orthorhombic Zn₉Ni₄Hf₁₁ [Cmmm]
functional: DFT-r2SCAN
volume: 17 Å^3/atom

Y5TeSe4 [C2/m]
functional: r²SCAN+rVV10
DOS at EF with SOC: 0.48 per eV per atom

tetragonal Sr₄GeP₄ [P4₂/nmc]
functional: r²SCAN+rVV10 shifted to the HSE06 gap
n(0): 2.80
electronic part of the relative permittivity (εel): 7.87
n(589 nm): 3.35
birefringence in the long-wavelength limit: 0.047
refractive-index anisotropy at 589 nm: 0.198
direct-transition absorption onset at α = 1 × 10⁴ cm⁻¹: 1.57 eV

pyrochlore Hf₂Eu₂O₇
functional: DFT-HSE06
computed minimum direct band gap: 2.96 eV

VPt [P4/mmm]
functional: DFT-r2SCAN
interband ε2 at 0.5 eV: 37
interband ε2 at 0.75 eV: 26
interband ε2 at 1 eV: 28
interband ε2 at 1.25 eV: 30
interband ε2 at 1.5 eV: 39
interband ε2 at 2 eV: 41

beta-LiAsSe₂
functional: DFT-r2SCAN
energy separation between the two highest valence bands: 0.12 eV

monoclinic Bi₃AsTe₃ [P2₁/m]
functional: r²SCAN+rVV10
band gap pressure coefficient: -106 meV/GPa
computed slope of Eg versus the natural logarithm of volume: 3.00 eV
computed logarithmic volume derivative of the minimum direct bandgap: 2.12 eV
incompressibility K: 28.2 GPa

tetragonal IrMnO₄ [I4₁md]
functional: r²SCAN+U
Fermi-level DOS projected onto Mn 3d orbitals (per eV per Mn atom): 0.39
Fermi-level DOS projected onto Ir 5d orbitals (per eV per Ir atom): 0.66
Fermi-level DOS projected onto O 2p orbitals (per eV per O atom): 0.17

Ba2LaPtO6 [Fm-3m]
functional: DFT-r2SCAN
density of states at the Fermi level: 0.49 per eV per atom

trigonal V₄Si₂CN [P-3m1]
functional: DFT-r2SCAN
principal component of the electric field gradient at the silicon site: -6.85 ×10²¹ V/m²
quadrupole asymmetry parameter for silicon: 0.00
principal component of the electric field gradient at the carbon site: 0.02 ×10²¹ V/m²
principal component of the electric field gradient at the nitrogen site: 0.09 ×10²¹ V/m²
quadrupole asymmetry parameter for nitrogen: 0.00
magnitude of e²qQ/h at the N site: 0.044 MHz

triclinic C₂₀H₃₄N₆NiO₄ [P-1]
functional: r²SCAN+rVV10
principal component of the electric field gradient at the nickel site: 9.51 ×10²¹ V/m²
quadrupole asymmetry parameter for nickel: 0.26
magnitude of e²qQ/h at the Ni site: 37.3 MHz
highest ν_NQR(Ni): 18.8 MHz

Cs4V2S7 [C2/m]
functional: r²SCAN+rVV10 shifted to the HSE06 gap
n(0): 2.28
electronic part of the relative permittivity (εel): 5.21
n(589 nm): 3.02
birefringence in the long-wavelength limit: 0.058
refractive-index anisotropy at 589 nm: 0.874
direct-transition absorption onset at α = 1 × 10⁴ cm⁻¹: 2.08 eV